Computed values

Q: What does r2SCAN on HSE06 geometries give for sulfur at the nitrogen position neighboring a vacant nitrogen site (S_N–Vac_N) in wurtzite AlN (charge -1, spin 1/2, about C1 symmetry, nucleus: Al with 3 N at 1.94 to 1.97 Å, with the most spin) (remark: the isotropic part lacks core polarization)?
A: The ²⁷Al Fermi contact coupling A_iso is 359 MHz and the ²⁷Al dipolar hyperfine coupling b (A∥ = a_iso + 2b) is 18.0 MHz.

Q: What does PBEsol on HSE06 geometries give for interstitial Au in alpha-Al2O3 [R-3c] (charge 0, spin 1/2, about C1 symmetry, nucleus: Al with 5 O at 1.77 to 2.10 Å, 2.41 Å from the atom with the most spin) (remark: this charge is never the stable one; the isotropic part lacks core polarization)?
A: The ²⁷Al Fermi contact coupling A_iso is 83.3 MHz and the ²⁷Al dipolar hyperfine coupling b (A∥ = a_iso + 2b) is 4.53 MHz.